Si dangling bond (backed by one Ge, one O and one Si) with added OH near the interface of HfO2/SiO2 on Si0.5Ge0.5(001) strained to Si, 0.6 Å deep in Si₀.₅Ge₀.₅, from interface 1 at its top (001) face bordering SiO₂
functional: DFT-HSE06
remark: one site in one model; shallow levels aren't counted; a lower structure may be missing
stable charge state across the Si₀.₅Ge₀.₅ band gap: 0.00 e

V_O near the SiO₂/Si₀.₅Ge₀.₅(001) interface, Si₀.₅Ge₀.₅ strained to Si, at a depth of 0.3 Å in the Si₀.₅Ge₀.₅ from interface 1
functional: DFT-r2SCAN
remark: one site in one model; shallow levels aren't counted
stable charge state across the Si₀.₅Ge₀.₅ band gap: 0.00 e